Relaxed structures from a DFT study of these cases:
- Fe on Ga's site with added H near the interface of Al2O3 on GaN(0001)
- Fe on Ga's site near the interface of Al2O3 on GaN(0001)

They can include metastable forms and reference structures, such as a clean host or a free molecule. Learned potentials proposed many of the starting structures, and made any amorphous part.

A periodic cell (Al52FeGa74H5N75O79, charge -2), relaxed in r2SCAN:
286
Lattice="11.4785 0 0 -0.4415 11.47 0 -0.3313 -0.3754 23.6772" pbc="T T T"
N 7.869 5.502 0.021
N 0.798 10.093 0.013
N 8.747 2.464 0.093
N 2.531 4.014 0.068
N 10.96 4.792 0.11
N 6.968 8.556 0.13
N 6.548 0.18 0.205
N 0.341 1.697 0.167
N 4.756 6.268 0.152
N 1.69 7.066 0.23
N 3.914 9.37 0.173
N 10.052 7.837 0.271
N 9.159 10.893 0.265
Ga 5.17 1.491 0.663
Ga 2.162 2.201 0.691
Ga 7.363 3.744 0.673
Ga 4.317 4.474 0.748
Ga 2.551 10.634 0.731
Ga 8.306 0.74 0.841
Ga 10.48 3.016 0.765
Ga 1.228 5.25 0.799
Ga 9.583 6.01 0.799
Ga 6.562 6.754 0.767
Ga 3.487 7.576 0.806
Ga 0.349 8.362 0.82
Ga 5.68 9.837 0.812
Ga 10.971 11.347 0.783
Ga 8.69 9.087 0.873
N 5.202 1.455 2.642
N 2.118 2.216 2.649
N 10.506 2.984 2.708
N 7.405 3.74 2.665
N 4.313 4.497 2.702
N 1.231 5.272 2.732
N 9.62 6.023 2.739
N 6.537 6.791 2.718
N 3.445 7.566 2.732
N 0.362 8.339 2.744
N 5.663 9.867 2.738
N 2.553 10.634 2.684
N 10.96 11.386 2.714
N 8.295 0.704 2.759
N 8.728 9.096 2.784
Ga 3.444 0.956 3.318
Ga 5.651 3.226 3.333
Ga 3.885 9.361 3.347
Ga 6.52 0.195 3.367
Ga 0.361 1.708 3.351
Ga 8.735 2.49 3.376
Ga 2.552 3.987 3.361
Ga 10.946 4.758 3.395
Ga 7.852 5.509 3.367
Ga 4.768 6.281 3.358
Ga 1.679 7.055 3.391
Ga 10.066 7.813 3.388
Ga 6.964 8.575 3.398
Ga 0.803 10.123 3.385
Ga 9.185 10.89 3.388
N 6.531 0.188 5.312
N 3.445 0.968 5.262
N 0.358 1.709 5.293
N 8.75 2.471 5.327
N 5.657 3.237 5.288
N 2.545 3.996 5.315
N 10.946 4.76 5.344
N 7.862 5.525 5.314
N 4.764 6.294 5.306
N 1.671 7.054 5.326
N 10.07 7.823 5.32
N 6.965 8.587 5.329
N 3.891 9.352 5.283
N 0.809 10.124 5.311
N 9.189 10.881 5.317
Ga 5.201 1.458 5.948
Ga 4.319 4.505 5.928
Ga 3.432 7.578 5.948
Ga 2.577 10.647 5.893
Ga -0.074 -0.082 5.993
Ga 8.312 0.673 5.985
Ga 2.109 2.207 5.966
Ga 10.522 2.965 5.989
Ga 7.423 3.744 5.959
Ga 1.229 5.281 5.996
Ga 9.626 6.052 5.988
Ga 6.535 6.799 5.953
Ga 0.355 8.354 6.008
Ga 8.747 9.098 5.967
Ga 5.644 9.873 5.957
N 2.721 10.698 7.811
N -0.087 -0.084 7.891
N 8.304 0.652 7.933
N 5.195 1.475 7.893
N 2.1 2.209 7.927
N 10.531 2.957 7.949
N 7.428 3.745 7.906
N 4.311 4.512 7.872
N 9.612 6.052 7.936
N 6.53 6.804 7.896
N 3.43 7.581 7.897
N 0.346 8.333 7.915
N 8.714 9.077 7.897
N 5.642 9.882 7.903
N 1.221 5.281 7.966
H 1.75 10.4 8.119
Ga 8.749 2.435 8.539
Ga 5.648 3.247 8.505
Ga 2.558 3.988 8.538
Ga 4.758 6.301 8.487
Ga 6.97 8.611 8.509
Ga 3.884 9.356 8.539
Ga 6.523 0.207 8.552
Ga 3.44 0.969 8.582
Ga 0.355 1.617 8.617
Ga 10.903 4.763 8.575
Ga 7.856 5.539 8.557
Ga 1.651 7.12 8.574
Ga 10.091 7.875 8.609
Ga 9.262 10.823 8.613
Fe 0.239 9.956 9.037
N 5.618 3.255 10.438
N 4.764 6.322 10.415
N 6.981 8.659 10.45
N 6.453 0.254 10.508
N 3.39 0.924 10.541
N 8.722 2.459 10.484
N 2.588 3.964 10.508
N 7.791 5.525 10.524
N 3.857 9.373 10.48
N 0.329 1.618 10.633
N 10.865 4.731 10.561
N 1.681 7.018 10.575
N 10.032 7.716 10.588
N 9.146 10.912 10.592
N 0.817 9.958 10.801
Ga 7.378 3.719 11.049
Ga 1.212 5.208 10.997
Ga 5.631 9.92 11.049
Ga 10.466 2.915 11.124
Ga 4.359 4.558 11.062
Ga 6.499 6.869 11.061
Ga 3.466 7.589 11.083
Ga 8.769 9.107 11.099
Ga 8.232 0.689 11.195
Ga 5.123 1.526 11.174
Ga 2.099 2.199 11.193
Ga 2.535 10.606 11.213
Ga 9.511 5.994 11.279
Ga 0.303 8.2 11.291
Ga -0.55 11.251 11.329
H 8.186 0.727 12.733
O 1.092 5.022 12.844
O 6.576 7.374 12.838
O 7.306 3.397 12.889
O 4.753 4.785 12.915
O 3.87 7.507 12.895
O 9.062 8.971 12.95
O 5.349 9.979 12.879
O 4.772 1.961 12.959
O 1.825 2.446 13.049
O 10.385 2.993 13.088
O 2.574 10.872 13.132
O 9.005 6.116 13.161
O 0.198 7.846 13.23
O -0.305 10.762 13.167
Al 5.599 3.329 13.739
Al 8.136 7.666 13.658
Al 0.501 3.575 13.781
Al 5.294 8.364 13.797
Al 8.721 2.896 13.878
Al 4.007 6.063 13.918
Al 0.819 6.364 13.948
Al 4.187 10.867 13.93
Al 10.561 9.215 14.076
Al 1.131 11.166 14.311
Al 2.846 2.421 14.519
O 8.647 1.333 14.776
O -0.312 5.232 14.837
O 2.411 6.198 14.772
Al 9.32 5.728 14.922
O 6.958 8.604 14.864
O 5.513 0.464 15.012
O 4.108 3.626 15.006
O 4.256 9.403 14.976
O 5.071 6.84 15.068
O 9.626 7.615 15.127
O 0.417 0.809 15.189
O 6.626 2.974 15.236
O 8.961 4.004 15.194
O 3.015 0.796 15.273
O 0.725 9.662 15.255
O 9.439 10.239 15.256
Al 10.148 0.498 15.365
O 1.35 3.17 15.364
Al 7.005 1.17 15.586
O 7.515 5.926 15.682
Al 7.949 9.628 15.951
Al 6.488 7.306 16.127
Al 7.451 4.207 16.299
Al 4.474 0.851 16.498
Al 2.407 6.488 16.516
Al 0.626 1.973 16.632
Al -0.172 5.045 16.628
O 7.223 11.078 16.555
Al 4.343 3.972 16.732
Al 4.06 9.154 16.662
O 10.323 1.415 16.856
O 0.744 6.456 16.939
O 2.57 8.216 16.857
Al 0.979 9.134 16.899
O 9.722 5.819 16.977
Al 9.614 7.608 17.021
O 7.961 8.268 17.102
O 6.132 1.438 17.207
O 3.814 2.384 17.302
O 5.317 8.05 17.349
O 5.919 4.519 17.386
O 3.236 5.227 17.423
O 10.777 8.89 17.444
O -0.04 3.536 17.51
O 3.966 10.753 17.454
O 8.497 3.81 17.783
Al 9.564 2.456 18.021
Al 7.137 0.367 18.071
O 1.492 1.402 18.13
O 1.561 9.873 18.482
Al 9.06 5.356 18.697
O 8.484 1.187 18.751
Al 3.312 2.335 18.991
O 9.698 7.23 19.013
Al 5.069 7.678 19.064
Al 10.262 9.292 19.124
Al 1.523 -0.01 19.213
Al 5.895 4.643 19.212
O 5.899 10.794 19.245
O 2.13 3.687 19.337
O 8.673 10.123 19.33
O -0.636 11.013 19.313
Al 0.307 3.461 19.383
O 10.71 4.959 19.444
Al 2.928 5.325 19.37
O 4.648 6.015 19.424
O 3.745 8.816 19.413
Al 4.083 10.657 19.35
O 10.554 2.193 19.509
O 1.682 6.648 19.465
O 3.397 0.611 19.593
Al 1.945 8.452 19.646
Al 9.853 0.496 19.667
O 4.811 3.277 19.68
O 7.539 5.215 19.703
Al -0.189 6.665 19.806
O 6.502 8.092 19.924
Al 7.109 9.686 19.851
O 0.122 8.503 20.072
O 1.581 -0.271 21.129
O 6.737 2.093 21.326
O 0.538 3.623 21.302
O 3.047 5.137 21.294
O 3.978 10.626 21.31
O 9.313 0.627 21.397
O 3.397 2.291 21.531
O 5.811 4.78 21.515
O 10.791 6.32 21.546
O 2.045 8.662 21.461
Al 5.245 2.945 21.563
O 8.968 3.861 21.566
O 7.239 9.76 21.618
Al 3.167 0.463 21.674
Al 7.609 5.136 21.654
O 8.027 6.926 21.709
O 4.83 7.647 21.723
O 10.02 9.266 21.709
Al 0.477 9.597 21.757
Al 8.351 2.137 21.889
Al 2.234 3.649 21.867
Al 10.612 4.522 21.913
Al 6.634 8.07 21.881
Al 4.48 5.9 21.974
Al 3.669 9.01 22.005
Al 9.634 7.528 22.128
Al 8.761 10.479 22.132
H -0.014 1.306 22.823
H 6.252 -0.222 22.861
H 1.354 6.711 22.887
N 3.1 0.518 23.633
N 5.265 2.874 23.628

A periodic cell (Al52FeGa74H5N75O79, charge -2), relaxed in r2SCAN:
286
Lattice="11.4785 0 0 -0.4415 11.47 0 -0.3313 -0.3754 23.6772" pbc="T T T"
N 7.86 5.508 0.022
N 0.789 10.099 0.018
N 8.734 2.468 0.09
N 2.52 4.019 0.067
N 10.951 4.8 0.112
N 6.958 8.563 0.135
N 6.533 0.181 0.21
N 0.329 1.701 0.17
N 4.746 6.274 0.155
N 1.681 7.074 0.237
N 3.902 9.374 0.18
N 10.043 7.844 0.273
N 9.149 10.899 0.269
Ga 5.155 1.495 0.665
Ga 2.153 2.206 0.69
Ga 7.35 3.749 0.67
Ga 4.307 4.478 0.747
Ga 2.539 10.638 0.74
Ga 8.29 0.745 0.838
Ga 10.467 3.023 0.76
Ga 1.221 5.257 0.801
Ga 9.573 6.017 0.801
Ga 6.552 6.76 0.769
Ga 3.476 7.581 0.817
Ga 0.339 8.369 0.828
Ga 5.666 9.839 0.823
Ga 10.962 11.351 0.788
Ga 8.68 9.09 0.876
N 5.177 1.458 2.645
N 2.104 2.225 2.649
N 10.486 2.998 2.702
N 7.385 3.745 2.661
N 4.3 4.502 2.701
N 1.22 5.284 2.735
N 9.604 6.035 2.743
N 6.524 6.801 2.721
N 3.429 7.574 2.746
N 2.53 10.638 2.696
N 10.94 11.395 2.724
N 8.269 0.711 2.757
N 0.345 8.348 2.755
N 8.711 9.1 2.791
N 5.641 9.868 2.751
Ga 3.421 0.958 3.332
Ga 0.344 1.727 3.335
Ga 5.631 3.227 3.334
Ga 6.491 0.198 3.37
Ga 8.715 2.5 3.369
Ga 2.54 3.995 3.363
Ga 10.935 4.771 3.39
Ga 7.833 5.513 3.363
Ga 4.756 6.284 3.358
Ga 1.662 7.065 3.405
Ga 10.053 7.822 3.398
Ga 6.945 8.582 3.411
Ga 3.861 9.37 3.372
Ga 0.783 10.13 3.401
Ga 9.155 10.898 3.376
N 6.491 0.189 5.315
N 3.409 0.966 5.278
N 0.333 1.74 5.278
N 8.726 2.483 5.321
N 5.635 3.232 5.289
N 2.53 4.009 5.317
N 10.937 4.778 5.337
N 7.842 5.528 5.31
N 4.755 6.295 5.302
N 1.648 7.074 5.343
N 10.052 7.829 5.339
N 6.948 8.599 5.347
N 3.852 9.364 5.31
N 0.758 10.139 5.339
N 9.138 10.894 5.308
Ga 11.343 -0.037 5.91
Ga 4.308 4.508 5.933
Ga 8.257 0.694 5.967
Ga 5.165 1.457 5.962
Ga 2.089 2.222 5.965
Ga 10.494 2.995 5.978
Ga 7.394 3.75 5.96
Ga 1.219 5.294 6.012
Ga 9.603 6.047 5.979
Ga 6.522 6.804 5.958
Ga 3.425 7.575 5.957
Ga 0.329 8.358 6.038
Ga 8.73 9.106 5.978
Ga 5.608 9.877 5.988
Ga 2.535 10.656 5.969
N 11.185 0.104 7.822
N 8.226 0.692 7.92
N 5.157 1.47 7.905
N 2.076 2.221 7.925
N 10.489 3.011 7.936
N 7.399 3.749 7.91
N 4.317 4.5 7.877
N 9.591 6.038 7.923
N 6.548 6.81 7.901
N 3.464 7.531 7.887
N 8.75 9.102 7.924
N 5.633 9.867 7.933
N 2.682 10.68 7.865
N 1.227 5.282 7.978
N 0.322 8.275 7.964
H -0.007 10.865 8.155
Ga 8.723 2.463 8.537
Ga 5.629 3.228 8.52
Ga 2.564 3.995 8.539
Ga 4.781 6.285 8.492
Ga 6.974 8.614 8.525
Ga 6.46 0.2 8.574
Ga 3.394 0.94 8.582
Ga 0.323 1.737 8.609
Ga 10.909 4.793 8.582
Ga 7.846 5.529 8.563
Ga 1.694 7.127 8.62
Ga 10.075 7.812 8.6
Ga 3.828 9.326 8.574
Ga 9.113 10.894 8.572
Fe 1.26 9.793 8.721
N 4.792 6.307 10.42
N 6.472 0.254 10.545
N 8.737 2.444 10.483
N 5.625 3.235 10.46
N 2.608 3.948 10.508
N 7.815 5.516 10.533
N 7.01 8.651 10.463
N 3.909 9.347 10.527
N 9.211 10.877 10.514
N 3.396 0.898 10.55
N 0.334 1.618 10.597
N 10.879 4.73 10.569
N 1.718 6.979 10.616
N 10.076 7.731 10.561
N 0.825 9.938 10.611
Ga 1.232 5.183 11.016
Ga 10.477 2.911 11.133
Ga 7.39 3.706 11.052
Ga 4.374 4.552 11.072
Ga 6.518 6.859 11.074
Ga 3.497 7.569 11.109
Ga 8.796 9.096 11.091
Ga 5.66 9.909 11.084
Ga 8.284 0.661 11.178
Ga 5.108 1.518 11.206
Ga 2.108 2.18 11.166
Ga 2.541 10.557 11.193
Ga -0.475 11.214 11.228
Ga 9.54 6.006 11.275
Ga 0.36 8.207 11.271
H 8.335 0.617 12.714
O 6.596 7.363 12.849
O 7.312 3.34 12.886
O 4.8 4.804 12.914
O 1.121 4.978 12.86
O 3.894 7.493 12.919
O 9.078 8.962 12.934
O 5.376 9.973 12.912
O 4.664 2.031 13.002
O 1.827 2.389 13.011
O 10.407 2.976 13.089
O 9.031 6.114 13.149
O -0.243 10.704 13.086
O 2.587 10.829 13.106
O 0.212 7.819 13.215
Al 8.156 7.662 13.663
Al 5.617 3.356 13.756
Al 0.548 3.519 13.78
Al 5.313 8.35 13.813
Al 8.745 2.888 13.879
Al 4.027 6.048 13.942
Al 0.836 6.338 13.942
Al 10.59 9.201 14.046
Al 4.181 10.836 13.952
Al 1.144 11.144 14.274
Al 2.971 2.374 14.393
O 8.659 1.325 14.762
O -0.296 5.229 14.848
O 2.422 6.192 14.78
Al 9.341 5.723 14.917
O 6.974 8.599 14.866
O 5.54 0.462 14.986
O 4.132 3.661 14.996
O 4.265 9.386 14.995
O 0.431 0.787 15.144
O 5.089 6.832 15.088
O 9.629 7.61 15.119
O 3.064 0.76 15.224
O 6.64 2.971 15.241
O 8.969 4.003 15.186
O 0.734 9.647 15.236
O 9.458 10.237 15.221
Al 10.165 0.494 15.35
O 1.426 3.126 15.326
Al 7.024 1.163 15.578
O 7.529 5.924 15.681
Al 7.974 9.625 15.937
Al 6.507 7.306 16.138
Al 7.461 4.206 16.3
Al 4.495 0.843 16.483
Al 2.412 6.488 16.521
O 7.25 11.074 16.546
Al 0.677 1.973 16.589
Al -0.161 5.06 16.636
Al 4.344 3.974 16.726
Al 4.072 9.147 16.68
O 10.361 1.428 16.824
O 0.746 6.479 16.945
O 2.581 8.213 16.862
Al 0.983 9.122 16.886
O 9.728 5.819 16.974
Al 9.623 7.606 17.018
O 7.975 8.273 17.1
O 6.15 1.423 17.195
O 3.834 2.376 17.282
O 5.925 4.518 17.384
O 3.235 5.222 17.428
O 5.333 8.05 17.361
O 10.777 8.898 17.432
O 0 3.54 17.489
O 3.979 10.754 17.455
O 8.514 3.805 17.776
Al 9.591 2.452 17.997
Al 7.157 0.358 18.062
O 1.524 1.392 18.1
O 1.563 9.868 18.471
O 8.509 1.184 18.726
Al 9.063 5.353 18.693
Al 3.305 2.325 18.962
O 9.702 7.231 19.006
Al 5.072 7.679 19.073
Al 10.269 9.298 19.113
Al 1.533 -0.013 19.198
Al 5.894 4.64 19.209
O 5.912 10.798 19.244
O 2.135 3.679 19.336
O 8.681 10.124 19.336
O -0.629 11.019 19.298
Al 0.315 3.47 19.373
O 10.718 4.962 19.429
Al 2.932 5.321 19.372
O 4.65 6.015 19.426
O 3.749 8.821 19.412
Al 4.095 10.662 19.354
O 10.573 2.194 19.49
O 1.686 6.648 19.469
O 3.402 0.61 19.593
Al 1.947 8.454 19.644
Al 9.864 0.502 19.664
O 4.803 3.277 19.672
O 7.54 5.214 19.699
Al -0.187 6.669 19.803
O 6.504 8.095 19.933
Al 7.117 9.686 19.855
O 0.122 8.507 20.069
O 1.58 -0.271 21.122
O 6.731 2.098 21.319
O 0.535 3.631 21.298
O 3.047 5.135 21.293
O 3.98 10.628 21.314
O 9.315 0.634 21.392
O 3.395 2.291 21.539
O 5.808 4.782 21.514
O 10.784 6.322 21.541
O 2.043 8.665 21.46
Al 5.236 2.946 21.556
O 8.966 3.864 21.564
O 7.241 9.765 21.622
Al 3.163 0.465 21.672
Al 7.605 5.14 21.651
O 8.023 6.93 21.712
O 4.825 7.651 21.726
O 10.022 9.271 21.714
Al 0.476 9.602 21.758
Al 8.344 2.141 21.886
Al 2.231 3.648 21.865
Al 10.61 4.525 21.915
Al 6.631 8.076 21.886
Al 4.476 5.902 21.976
Al 3.665 9.014 22.012
Al 9.631 7.533 22.129
Al 8.762 10.486 22.134
H -0.024 1.306 22.826
H 6.234 -0.226 22.866
H 1.347 6.723 22.894
N 3.088 0.519 23.634
N 5.255 2.877 23.626

A periodic cell (Al52FeGa74H5N75O79, charge -1, net moment 1 μB), relaxed in r2SCAN:
286
Lattice="11.4785 0 0 -0.4415 11.47 0 -0.3313 -0.3754 23.6772" pbc="T T T"
N 7.86 5.505 0.028
N 0.789 10.096 0.022
N 8.736 2.466 0.095
N 2.523 4.016 0.07
N 10.951 4.796 0.11
N 6.959 8.559 0.137
N 6.535 0.18 0.212
N 0.331 1.697 0.174
N 4.747 6.271 0.157
N 1.681 7.07 0.237
N 3.903 9.372 0.18
N 10.044 7.84 0.278
N 9.149 10.895 0.273
Ga 5.157 1.491 0.665
Ga 2.155 2.204 0.689
Ga 7.352 3.747 0.668
Ga 4.309 4.476 0.746
Ga 2.541 10.634 0.736
Ga 8.293 0.742 0.837
Ga 10.469 3.021 0.757
Ga 1.221 5.253 0.795
Ga 9.575 6.013 0.797
Ga 6.553 6.757 0.767
Ga 3.479 7.578 0.81
Ga 0.34 8.365 0.825
Ga 5.668 9.836 0.817
Ga 10.962 11.346 0.786
Ga 8.68 9.087 0.874
N 5.182 1.453 2.646
N 2.11 2.219 2.649
N 10.493 2.992 2.702
N 7.392 3.741 2.662
N 4.305 4.498 2.701
N 1.225 5.276 2.732
N 9.61 6.028 2.742
N 6.529 6.796 2.72
N 3.435 7.568 2.739
N 5.648 9.865 2.747
N 2.536 10.633 2.694
N 10.946 11.39 2.724
N 8.275 0.708 2.758
N 0.352 8.342 2.754
N 8.716 9.096 2.789
Ga 3.427 0.951 3.328
Ga 0.35 1.722 3.332
Ga 5.637 3.224 3.33
Ga 6.498 0.194 3.364
Ga 8.722 2.496 3.364
Ga 2.545 3.99 3.358
Ga 10.94 4.766 3.386
Ga 7.84 5.51 3.358
Ga 4.762 6.28 3.353
Ga 1.671 7.057 3.394
Ga 10.057 7.816 3.389
Ga 6.952 8.578 3.404
Ga 3.867 9.363 3.361
Ga 0.79 10.123 3.397
Ga 9.162 10.893 3.371
N 6.501 0.187 5.308
N 3.418 0.959 5.273
N 0.343 1.733 5.275
N 8.737 2.48 5.316
N 5.643 3.229 5.284
N 2.538 3.999 5.311
N 10.944 4.771 5.334
N 7.852 5.524 5.304
N 4.765 6.29 5.297
N 1.665 7.059 5.329
N 10.059 7.824 5.328
N 6.96 8.594 5.34
N 3.865 9.356 5.297
N 0.768 10.13 5.335
N 9.151 10.89 5.304
Ga 11.356 -0.044 5.903
Ga 4.315 4.504 5.925
Ga 6.531 6.8 5.95
Ga 3.436 7.57 5.946
Ga 8.27 0.691 5.957
Ga 5.173 1.454 5.952
Ga 2.099 2.212 5.964
Ga 10.505 2.987 5.975
Ga 7.404 3.747 5.95
Ga 1.228 5.283 6
Ga 9.612 6.045 5.973
Ga 0.342 8.34 6.018
Ga 8.742 9.102 5.969
Ga 5.621 9.871 5.968
Ga 2.548 10.645 5.957
N 11.208 0.098 7.821
N 2.67 10.68 7.846
N 8.248 0.688 7.906
N 5.17 1.469 7.894
N 2.091 2.207 7.924
N 10.504 2.999 7.932
N 7.412 3.747 7.896
N 4.322 4.501 7.867
N 9.597 6.032 7.917
N 6.555 6.809 7.891
N 3.468 7.536 7.881
N 0.322 8.235 7.924
N 8.764 9.101 7.916
N 5.644 9.866 7.911
N 1.235 5.26 7.967
H 0.013 10.861 8.121
Ga 8.733 2.461 8.531
Ga 5.641 3.231 8.505
Ga 2.577 3.979 8.541
Ga 4.787 6.285 8.486
Ga 6.986 8.612 8.514
Ga 6.48 0.2 8.552
Ga 3.411 0.927 8.586
Ga 0.34 1.732 8.623
Ga 10.912 4.783 8.576
Ga 7.851 5.527 8.557
Ga 1.698 7.086 8.587
Ga 10.082 7.805 8.591
Ga 3.855 9.337 8.553
Ga 9.131 10.893 8.572
Fe 1.269 9.76 8.774
N 5.639 3.245 10.434
N 4.796 6.309 10.413
N 7.015 8.654 10.45
N 6.496 0.245 10.507
N 3.406 0.907 10.549
N 8.745 2.449 10.473
N 2.611 3.953 10.509
N 7.823 5.523 10.522
N 3.901 9.362 10.509
N 9.225 10.884 10.514
N 0.351 1.63 10.614
N 10.884 4.736 10.557
N 1.718 6.995 10.589
N 10.085 7.739 10.553
N 0.821 9.963 10.714
Ga 7.398 3.712 11.048
Ga 1.237 5.195 11.008
Ga 10.48 2.919 11.131
Ga 4.384 4.549 11.065
Ga 6.524 6.863 11.068
Ga 3.501 7.578 11.09
Ga 8.801 9.102 11.086
Ga 5.663 9.913 11.064
Ga 8.291 0.665 11.168
Ga 5.148 1.511 11.17
Ga 2.13 2.19 11.204
Ga 2.547 10.581 11.228
Ga 9.544 6.013 11.269
Ga 0.362 8.213 11.288
Ga -0.48 11.237 11.278
H 8.328 0.626 12.704
O 1.102 5.012 12.847
O 6.6 7.372 12.839
O 4.801 1.943 12.947
O 7.323 3.371 12.879
O 4.774 4.775 12.915
O 3.897 7.497 12.898
O 9.083 8.972 12.928
O 5.381 9.982 12.891
O 1.833 2.439 13.053
O 10.394 2.993 13.08
O 9.037 6.125 13.137
O -0.273 10.75 13.135
O 2.587 10.857 13.132
O 0.214 7.842 13.214
Al 5.608 3.314 13.738
Al 8.159 7.673 13.66
Al 0.506 3.574 13.786
Al 5.314 8.36 13.803
Al 8.732 2.893 13.88
Al 4.027 6.055 13.923
Al 0.834 6.362 13.946
Al 4.203 10.863 13.93
Al 10.581 9.222 14.063
Al 1.138 11.164 14.308
Al 2.837 2.418 14.537
O 8.644 1.325 14.757
O -0.302 5.23 14.832
O 2.426 6.193 14.768
Al 9.333 5.727 14.91
O 6.972 8.605 14.861
O 5.515 0.465 15.015
O 4.112 3.616 15.001
O 4.269 9.399 14.975
O 5.087 6.835 15.071
O 9.629 7.613 15.113
O 0.413 0.805 15.182
O 6.636 2.975 15.232
O 8.973 4.004 15.188
O 0.725 9.657 15.247
O 9.443 10.238 15.238
O 3.013 0.788 15.271
Al 10.145 0.497 15.361
O 1.347 3.167 15.369
Al 7.009 1.17 15.587
O 7.529 5.928 15.67
Al 7.957 9.632 15.949
Al 6.502 7.307 16.129
Al 7.458 4.211 16.294
Al 4.476 0.848 16.498
Al 2.416 6.489 16.513
Al 0.62 1.971 16.634
Al -0.165 5.048 16.627
O 7.234 11.083 16.556
Al 4.346 3.97 16.728
Al 4.068 9.154 16.661
O 10.317 1.422 16.849
O 0.749 6.464 16.924
O 2.578 8.217 16.853
Al 0.982 9.127 16.894
O 9.73 5.819 16.975
Al 9.619 7.605 17.013
O 7.968 8.269 17.098
O 6.135 1.439 17.206
O 3.814 2.383 17.296
O 5.921 4.524 17.378
O 3.236 5.223 17.423
O 5.325 8.051 17.351
O 10.777 8.89 17.438
O -0.037 3.54 17.514
O 3.967 10.752 17.456
O 8.497 3.814 17.78
Al 9.56 2.456 18.024
Al 7.137 0.368 18.073
O 1.495 1.402 18.128
O 1.558 9.869 18.481
Al 9.059 5.358 18.697
O 8.483 1.187 18.756
Al 3.301 2.331 18.981
O 9.697 7.229 19.013
Al 5.067 7.679 19.064
Al 10.261 9.293 19.116
Al 1.521 -0.013 19.211
Al 5.891 4.643 19.203
O 5.897 10.796 19.248
O 2.126 3.685 19.346
O 8.672 10.122 19.342
O -0.639 11.014 19.309
Al 0.303 3.463 19.386
Al 2.924 5.325 19.37
O 4.646 6.015 19.428
O 3.743 8.815 19.421
Al 4.082 10.657 19.352
O 10.553 2.192 19.509
O 10.703 4.958 19.458
O 1.675 6.648 19.465
O 3.392 0.611 19.598
Al 1.94 8.452 19.649
Al 9.852 0.496 19.671
O 4.804 3.279 19.677
O 7.534 5.215 19.705
Al -0.194 6.668 19.811
O 6.496 8.094 19.933
Al 7.106 9.688 19.856
O 0.115 8.507 20.078
O 1.573 -0.271 21.133
O 6.727 2.091 21.332
O 0.532 3.62 21.308
O 3.041 5.14 21.298
O 3.973 10.627 21.318
O 9.312 0.629 21.404
O 3.395 2.292 21.541
O 5.804 4.779 21.526
O 2.037 8.66 21.467
Al 5.236 2.946 21.557
O 8.959 3.862 21.571
Al 7.601 5.138 21.65
O 10.787 6.325 21.553
O 7.233 9.763 21.626
Al 3.161 0.463 21.672
O 8.02 6.927 21.718
O 4.824 7.648 21.734
O 10.017 9.268 21.725
Al 0.47 9.598 21.758
Al 8.342 2.137 21.887
Al 2.229 3.649 21.864
Al 10.605 4.525 21.906
Al 6.628 8.073 21.882
Al 4.474 5.902 21.975
Al 3.662 9.01 22.007
Al 9.628 7.531 22.132
Al 8.755 10.481 22.135
H -0.022 1.302 22.83
H 6.236 -0.225 22.868
H 1.345 6.72 22.895
N 3.089 0.518 23.639
N 5.256 2.873 23.636
